Calculated properties

We ran DFT-r2SCAN on CdTe (cadmium(II) telluride) (F-43m) (in hydrostatic tension) and found that its 3B (3 × bulk modulus) is 121 GPa.